First-principles data

Within HSE06, C4H6N4O3S2 [P-1, #2] is found to have a calculated smallest direct gap of 4.47 eV and a calculated band gap including spin-orbit coupling of 4.40 eV.
Within r2SCAN, Mg2NiPdGa4 [Amm2] is found to have a density of states at the Fermi energy of 0.31 per eV per atom.
Sr2Ni15Zn2 [R-3m, #166] was studied in r2SCAN, where its magnitude of CQ(Zn) equals 13.2 MHz and its position of the highest-frequency peak in the zinc NQR spectrum equals 3.97 MHz.
Nb [P-1, #2] was studied in r2SCAN, where its Bader volume averaged over Nb sites equals 18.6 Å^3.
CaRh2GaSn [P4/nmm, #129] was studied in r2SCAN, where its DOS at EF with SOC equals 0.47 per eV per atom.
Al(HPO4)(H2PO4)·H2O [P2_1/c, #14] was studied in r2SCAN+rVV10, where its CB effective mass me* at 2° from the a* direction equals 0.49 m_e and its effective mass of electrons in the plane perpendicular to that direction equals 0.51 m_e.
Hf5Mn4Ni [P4/mmm, #123] was studied in r2SCAN, where its ρλ product along the least favorable axis equals 136 ×10⁻¹⁶ Ω m².
Within r2SCAN, K2AgPbF6 [P2_1/c, #14] is found to have a DOS at EF with SOC of 0.18 per eV per atom.
V4Ga3Al2 [C2/m] was studied in r2SCAN, where its shear elastic modulus equals 72.6 GPa, its E equals 180 GPa, its Poisson's ratio equals 0.24, its mass per unit volume equals 5.95 g/cm³, its bulk modulus (K) equals 112 GPa and its universal anisotropy index A^U equals 1.5.
Within r2SCAN, Ca2Rh3GaGe4 [P-4m2] is found to have a magnitude of CQ(Ga) of 8.26 MHz and a position of the highest-frequency peak in the gallium NQR spectrum of 4.13 MHz.
Within r2SCAN+U, Y2MoO5 [Pnma] is found to have a Vzz(Y) of 6.73 ×10²¹ V/m², a ηQ(Y) of 0.40, a Vzz(Mo) of 10.2 ×10²¹ V/m², a ηQ(Mo) of 0.16, a magnitude of CQ(Mo) of 5.44 MHz and a position of the highest-frequency peak in the molybdenum NQR spectrum of 1.62 MHz.
Within r2SCAN, ScZnGaGe [Pmmm, #47] is found to have a bare Drude plasma energy of 6.85 eV, a lowest principal unscreened plasma frequency of 6.56 eV, a lowest plasmon frequency of 15.15 eV, a plasmonic FOM (−Re ε/Im ε) at 633 nm of 0.41, a solar energy absorption of an opaque layer of 30 % and a T_lum (film thickness 10 nm) of 16 %.
Within r2SCAN, Mg15Zn [P-6m2] is found to have a L* of 97, a CIELAB red-green coordinate a* of 0.00, a yellowness (b*) of 0.00 and a CIELAB chroma C* of 0.00.
CuAu6In2 [P4_2/mnm, #136] was studied in r2SCAN, where its electron occupation of the 3d subshell per copper atom equals 9.8, its Cu 3d-band center vs. EF (occupied states) equals -2.71 eV, its electron occupation of the 5d subshell per gold atom equals 9.7, its Au 5d-band center vs. EF (occupied states) equals -4.86 eV, its electron occupation of the 5s subshell per indium atom equals 1.3 and its In 5s-band center vs. EF (occupied states) equals -6.50 eV.
CaYCu2 [P4/mmm, #123] was studied in r2SCAN, where its small-sphere absorption in water over the 400–700 nm range equals 32 μm²/μm³ and its small-sphere absorption in water over the 700–1350 nm range equals 6.9 μm²/μm³.
Fr2NpF6 [P-3m1, #164] was studied in r2SCAN, where its ΔHf equals -3.59 eV atom⁻¹.
Within r2SCAN+rVV10, C9H11ClN2O [P-1, #2] is found to have a shear elastic modulus of 4.1 GPa, an E of 11.2 GPa, a Poisson's ratio of 0.36, a mass per unit volume of 1.42 g/cm³, a bulk modulus (K) of 12.9 GPa and a universal anisotropy index A^U of 3.7.
Within HSE06, Sc3Ag3Sb4 [I-43d, #220] is found to have a calculated smallest direct gap of 1.00 eV, a calculated band gap including spin-orbit coupling of 0.69 eV and a calculated minimum direct band gap with spin-orbit coupling of 0.89 eV.
Within r2SCAN+rVV10 shifted to the HSE06 gap, Ba3Sr2As3 [P6_3/mcm, #193] is found to have a refractive index at 589 nm (E ⊥ c) of 3.74 and a refractive index nc at 589 nm of 3.88.
HgInPSe [R3m, #160] was studied in HSE06, where its calculated band gap Eg equals 0.64 eV.
Within r2SCAN, Mg5In2 [Ibam, #72] is found to have a shear elastic modulus of 20.7 GPa, an E of 53.8 GPa, a Poisson's ratio of 0.30, a mass per unit volume of 3.64 g/cm³, a bulk modulus (K) of 44.8 GPa and a universal anisotropy index A^U of 0.30.
Nb2Co3Ga [P63/mmc] was studied in r2SCAN, where its elastic constant C11 equals 328 GPa, its elastic constant C12 equals 137 GPa, its elastic constant C13 equals 117 GPa, its elastic constant C33 equals 300 GPa and its elastic constant C44 equals 62.8 GPa.
C17H40N8O10 [C2, #5] was studied in HSE06, where its calculated smallest direct gap equals 6.29 eV and its calculated band gap including spin-orbit coupling equals 6.29 eV.
Ti2WRu [P4/mmm, #123] was studied in r2SCAN, where its Re(ε) at 633 nm equals 2.5 and its imaginary permittivity ε″ at 633 nm equals 24.
Within r2SCAN, SrAuZn11 [C2/m] is found to have a first-neighbor distance r(Zn–Zn) of 2.57 angstrom, an Au–Zn nearest-neighbor distance of 2.59 angstrom and a Sr–Zn nearest-neighbor distance of 3.24 angstrom.
Within r2SCAN+rVV10, Cd2As3I [C2/c, #15] is found to have an average electron effective mass of 0.29 m_e.
Zr2Cu [C2/m, #12] was studied in r2SCAN (remark: metallic, and in good metals electrons carry most of the heat), where its ratio of bulk to shear moduli (K/G) equals 3.50, its vl equals 4.65 km/s, its transverse wave speed cT equals 2.11 km/s, its Debye velocity equals 2.38 km/s, its Debye temperature equals 264 K and its minimum lattice contribution to the thermal conductivity equals 0.68 W/m·K.
Within r2SCAN, CeScNi2Ge2 [P-3m1] is found to have a cerium 5d density of states at the Fermi energy per eV per cerium atom of 0.42, a cerium 4f density of states at the Fermi energy per eV per cerium atom of 1.17, a scandium 3d density of states at the Fermi energy per eV per scandium atom of 0.24, a nickel 3d density of states at the Fermi energy per eV per nickel atom of 0.37, a germanium 4s density of states at the Fermi energy per eV per germanium atom of 0.009 and a germanium 4p density of states at the Fermi energy per eV per germanium atom of 0.25.
Within r2SCAN+rVV10, C12H12CuN2O6S [C2/c, #15] is found to have a shear elastic modulus of 7.6 GPa, an E of 20.4 GPa, a Poisson's ratio of 0.34, a mass per unit volume of 1.91 g/cm³, a bulk modulus (K) of 18.2 GPa and a universal anisotropy index A^U of 9.7.
Within r2SCAN, La4NiSn3 [Pmm2] is found to have a calculated band gap including spin-orbit coupling of 0.00 eV.
Within r2SCAN, PdInIrO6 [P-31c, #163] is found to have an atomic volume of 11.6 Å³/atom.
Within r2SCAN, ZrV2Ga2 [I4/mmm, #139] is found to have a log-log slope of magnetic moment versus volume of 3.31 and a bulk modulus (K) of 122 GPa.